Calculated properties

* Ta₂Pt₉Ni intermetallic (P4/mmm), point defect Pt_Ta (q = 0), calculated in a cell of 24 atoms: GGA-PBEsol density of states within about 0.4 eV of the Fermi level 0.996 states/eV per atom, spin polarisation near the Fermi level -14.72 %, net spin moment of the cell 2.499 μB, largest spin moment on one atom 0.824 μB
* rubidium titanium selenide (RbTi₅Se₈) (C2/m), point defect V_Ti (q = 0) (site 3 of 3), calculated in a cell of 28 atoms: HSE density of states within about 0.4 eV of the Fermi level 0.339 states/eV per atom
* Sn₂GeSi₁₁ (P1), point defect Ga_Sn (next to 2 Si and 2 Sn), 1 of 4 replaced: GFN1-xTB (tight binding) density of states within about 0.4 eV of the Fermi level 0.133 states/eV per atom
* Sc₂ZrPd₃ intermetallic (P4/mmm), point defect V_Pd (q = 0) (8-fold site), calculated in a cell of 24 atoms: HISS density of states within about 0.4 eV of the Fermi level 0.700 states/eV per atom
* La12InSn3 (P4/mmm): GGA-PBEsol density of states within about 0.4 eV of the Fermi level 1.182 states/eV per atom
* Pt₃Ag intermetallic (P6̄m2), point defect Mg_Ag, 1 of 9 replaced: r²SCAN+SOC density of states within about 0.4 eV of the Fermi level 0.936 states/eV per atom
* V3Ni (Pm-3n), Ti substituting for V, 1 in 24: r²SCAN+SOC density of states within about 0.4 eV of the Fermi level 1.226 states/eV per atom
* Zr₂Ti₂Te₃Se₄S (Pm): OFR2 density of states within about 0.4 eV of the Fermi level 0.335 states/eV per atom
* calcium rhodium tin antimonide (Ca₂Rh₄Sn₃Sb) (P4̄m2): GGA-PBEsol density of states within about 0.4 eV of the Fermi level 0.508 states/eV per atom
* Ru₃CuAl₄ intermetallic (Pmmm), point defect V_Ru (q = 0) (14-fold site), calculated in a cell of 32 atoms: GGA-PBEsol density of states within about 0.4 eV of the Fermi level 0.369 states/eV per atom
* A15 Cr3Rh (Pm-3n), Lu substituting for Rh, 25% Lu: HSE03 density of states within about 0.4 eV of the Fermi level 0.929 states/eV per atom
* TaNb₃Co₆Cu₂ intermetallic (Cm): GGA-PBEsol density of states within about 0.4 eV of the Fermi level 1.284 states/eV per atom